First-principles data

crystal & case & functional & remark & O 1s XPS binding energy shift (initial-state approximation) referenced to the mean of all O sites in the defect-free film [eV] & initial-state contribution to the O 1s binding energy shift, referenced to the same atom with no defect present [eV] \\
\hline
amorphous InGaZnO4 (a-InGaZnO4) & O atom (bonded to 2 In and 2 Ga; 3.76 Å from the defect) at interstitial H (charge +1; as a hydroxyl; nearest metals Ga at 2.4 Å, Ga at 2.6 Å, In at 2.7 Å, In at 2.8 Å and In at 2.8 Å) & r²SCAN & not checked against measurements; a learned potential made the glass; without the cell's charged background, about 0.2 eV higher per unit of positive charge; with the core hole its sign may differ & 0.75 & 0.15 \\